First-principles data

Bi15GaZr16O56 (space group R-3m) / DFT (r2SCAN) / total magnetic moment per atom 0.00 μB per atom